CePtSi (I41md): calculated and measured properties

Lattice constant c
- calculated, r²SCAN: 14.65 Å
- calculated, GGA-PBEsol: 14.64 Å
- lab: 14.484 Å (LaPtSi type)

Band gap
- calculated, GAM: 0.00 eV
- calculated, TM: 0.00 eV
- calculated, OFR2: 0.00 eV
- calculated, HSE12s: 0.00 eV
- calculated, GGA-PBEsol: 0.00 eV
- calculated, rVV10+SOC: 0.00 eV
- calculated, r²SCAN: 0.00 eV
- calculated, r2SCAN+rVV10: 0.00 eV
- calculated, GGA-PBE: 0.00 eV
- calculated, HSE: 0.00 eV
- calculated, rev-vdW-DF2: 0.00 eV
- calculated, optB86b-vdW: 0.00 eV
- lab: 0 eV (a metal, no gap)

Lattice constant a
- calculated, GGA-PBEsol: 4.071 Å
- calculated, r²SCAN: 4.122 Å
- lab: 4.202 Å (LaPtSi type)